First-principles data

SrCa3Ti8F40 in Cm, (111) surface
functional: r2SCAN
surface energy per unit area: 0.19 J/m2

Ag4Cd3Sn in Pmma, (100) surface
functional: r2SCAN
surface energy per unit area: 0.66 J/m2

Zr2Zn in I4/mmm, (211) surface
functional: r2SCAN
surface energy per unit area: 1.88 J/m2

(100) Fe7Al3 surface in No. 12
functional: r2SCAN
surface energy per unit area: 2.22 J/m2

(120) NaSrCaSi4O10F surface in No. 2
functional: r2SCAN
surface energy per unit area: 1.03 J/m2

(010) CaZn15Si8O32 surface in No. 1
functional: r2SCAN
surface energy per unit area: 0.92 J/m2

(21-30) Ca2OsAl3 surface in No. 194
functional: r2SCAN
surface energy per unit area: 1.11 J/m2

(010) Ba8AgTa7O16N8 surface in No. 99
functional: r2SCAN
surface energy per unit area: 0.99 J/m2